Computed values

[harmonic transition-state theory on r2SCAN+rVV10//rev-vdW-DF2] surface reaction Ir(CH₂CHCH₂)₂* → Ir(CH₂CHCH₂)(CH₂CCH₂)* + H* on the Si-terminated IrSi(011) surface (axes b < a < c) (remark: the same calculation in rev-vdW-DF2 missed its lab check on barriers): log10(k_1/s⁻¹), forward step, T = 200 °C = 5.9, log10(k_1/s⁻¹), forward step, T = 300 °C = 7.2, log10(k_1/s⁻¹), forward step, T = 400 °C = 8.2, lg(k_rev/s⁻¹) at 300 °C, site-normalised, unit coverages = 1.5
[PBEsol] the V adatom on Si-terminated C40 VSi2(10-11), top atoms shifted to the lowest form found in the cut's own cell (remark: the same calculation in r2SCAN missed its lab check on pure metals' adatoms; its lowest form is V on Si's site plus Si adatom; a lower path may exist; uses lower magnetic states in which it wasn't relaxed; this form of the face wouldn't be stable in equilibrium): E_saddle (⊥ [010], relative to the unreconstructed defect) = 1.34 eV
[HSE06-D3(BJ)//r2SCAN+rVV10] Si(100)-(2×1):Cl with one Cl per dimer atom, etch step (*Si)2(*SiCl)SiCl + HF(g) → (*Si)2(*SiCl)SiF + HCl(g) (HF replacing Cl), cell area 1.18 nm² (remark: not checked against measurements): binding energy of the reactant to the surface (negative if bound) = -0.12 eV, ΔE_rxn with reactants and products at infinite separation = -0.02 eV, reaction energy from separated reactants to adsorbed products = -0.21 eV, desorption energy of the gas-phase product = 0.19 eV
[HSE06 on r2SCAN geometries] a-InGaZnO₄ at a low density of 4.75 g/cm³, Zn atom (bonded to 4 O; 3.78 Å from the defect) at an O vacancy (charge 0; the missing O was bonded to 3 In and 1 Ga; nearest metals In at 2.0 Å, Ga at 2.0 Å, In at 2.2 Å, In at 2.5 Å and Zn at 3.5 Å) (remark: such values missed their lab check; a learned potential made the glass): ⁶⁷Zn quadrupole coupling constant (C_Q) = 30.9 MHz
[r²SCAN] amorphous In-Ga-Zn oxide (In:Ga:Zn = 10:1:1), O atom (bonded to 4 In; 3.80 Å from the defect) at interstitial H (charge +1; as a hydroxyl; nearest metals Zn at 2.2 Å, In at 2.5 Å, In at 2.6 Å, In at 2.7 Å and In at 2.9 Å) (remark: such values missed their lab check; a learned potential made the glass): ¹⁷O C_Q = 1.96 MHz, electric-field-gradient (EFG) asymmetry η = 0.45
[r2SCAN+rVV10] W(NtBu)2(NMe2)2 adsorbed on TiN(111), with a full layer of O in the places of the next N, coverage 0.68 per nm², intact (remark: an idealized termination; a bond of the surface opens): total Bader charge summed over the adsorbate atoms, net of nuclear charge = 0.27 e, adsorption-induced work function change = -2.00 eV
[HISS] oxygen vacancy (V_O) in amorphous indium gallium zinc oxide with In:Ga:Zn = 3:1:2, S5 (168-atom structural model) (remark: a learned potential made the glass; not checked against measurements): E_C − ε(+2/0) with each charge state at its lowest-energy site = 0.00 eV
[r²SCAN] amorphous InGaO_x (In/Ga = 2/1), In atom (bonded to 5 O at 2.08 to 2.33 Å), quenched, defect-free, sample ID 1 (remark: such values missed their lab check, which had only other elements; a learned potential made the glass): C_Q(¹¹⁵In) = -219 MHz, electric-field-gradient (EFG) asymmetry η = 0.54
[harmonic transition-state theory on RPBE//rev-vdW-DF2] reaction Ni(Me-amd)2* + H* → Ni(Me-amd)* + HMe-amd* on Ni-terminated δ-Ni2Si(100) (axes b < a < c), HMe-amd: N,N'-dimethylacetamidine, Me-amd: N,N'-dimethylacetamidinate (remark: the saddle is only one stage's, and another may be higher; the barrier may be far too high, as the path may not begin at the reactant's lowest pose; DFT didn't follow the whole path): log10 of the forward rate constant in s⁻¹ at 200 °C, per site at unit coverages = 5.4, log10 of the forward rate constant in s⁻¹ at 300 °C, per site at unit coverages = 6.8, log10 of the forward rate constant in s⁻¹ at 400 °C, per site at unit coverages = 7.7, lg(k_rev/s⁻¹) at 300 °C, site-normalised, unit coverages = 2.8
[HSE06] monoclinic HfO2 [P21/c], N on O's site next to N on O's site, charge +2, spin 1, on the O site with 3 Hf at a mean 2.08 Å and the O site with 3 Hf at a mean 2.08 Å, about C1 symmetry, nucleus: N with 1 N at 1.27 Å and 3 Hf at 2.26 to 2.35 Å, part of the defect, 1.27 Å from the atom with the most spin: ¹⁴N Fermi contact hyperfine constant = 9.98 MHz, ¹⁴N anisotropic hyperfine constant b (A∥ = a + 2b) = -9.82 MHz, ¹⁴N nuclear quadrupole coupling constant = -1.68 MHz, EFG asymmetry (V_xx − V_yy)/V_zz = 0.11, net spin within the atom's Voronoi cell = 0.747 electrons, s-orbital spin population in the atom's PAW sphere = 0.015 electrons
[HSE06 ΔSCF on r2SCAN+rVV10 geometries] amorphous Al₂O₃ with a surface OH density of 7.2 nm⁻², Cl atom (in Cl2P; bonded to P; one of 2 alike) of reacted PCl3 (split into Cl2P (on O) and HCl (with H from the slab, with no bond to the surface)), surface coverage 0.90 nm⁻² (remark: its lab check passed, but had no case like this; one small patch, and a learned potential made the glass; the surface is metastable, as it has a lower form; other products may be lower): BE(Cl 2p3/2) relative to E_vac of the surface prior to adsorption (single-line experimental calibration) = 204.38 eV
[transition-state theory on r2SCAN+rVV10] bare Ru(0001), reaction RuO4 → RuO3* + O* at a full inhibitor layer of isopropanol (bound by iPrOH → C3H7O* + ½ H2; 3.8 per nm²), 1.57 nm² cell, gas at 10 Pa (remark: not checked against measurements; an upper limit; the inhibitors move aside, over an unknown barrier; with estimated vibrations): log10 of the net rate per site in s⁻¹ at 150 °C, for this reaction in the absence of competing ones = 4.3, log10 of the net rate per site in s⁻¹ at 250 °C, for this reaction in the absence of competing ones = 4.3, log10 of the net rate per site in s⁻¹ at 350 °C, for this reaction in the absence of competing ones = 4.2
[r2SCAN on HSE06 geometries] antiferrodistortive strontium titanium oxide, Cu substituting for Ti, charge -2, spin 1/2, about C1 symmetry, nucleus: O with 1 Ti at 1.86 Å, 1 Cu at 1.98 Å and 4 Sr at 2.69 to 2.78 Å, 1.98 Å from the atom with the most spin, mean of 2 alike (remark: some of the distortion may be the host's own; in a test radical the isotropic part was over 25% off the all-electron value): ¹⁷O isotropic hyperfine coupling constant = -55.1 MHz, electron–nuclear dipolar coupling constant T for ¹⁷O (A∥ = A_iso + 2T) = -13.4 MHz
[RPBE on r2SCAN geometries] orthorhombic nickel monogermanide (NiGe) [Pnma], glide by [010] on the (001) slip plane, interplanar spacing at the slip plane 1.00 Å, lattice parameters b < a < c (remark: not checked against measurements): unstable stacking fault energy γ_usf with relaxation only normal to the slip plane = 1293 mJ/m²
[rev-vdW-DF2//r2SCAN+rVV10] trisilylamine adsorbed on Ge(100)-(2×1), with one H on each dimer atom, non-dissociative adsorption, θ = 0.78 nm⁻² (remark: not checked against measurements): E_ad (negative values indicate attraction to the surface) = -0.41 eV
[r2SCAN+SOC + Boltzmann transport with a constant mean free path] cubic intermetallic Y₄PdGa₁₂ [Im3̄m], r2SCAN-optimized geometry (remark: the same calculation in r2SCAN missed its lab check): apparent carrier conc. n_Hall at 295 K (from magnitude of avg. R_H) = 0.775 ×10²² cm⁻³, Hall mobility at 295 K divided by the mean free path in nm = 3.01 cm²/(V s)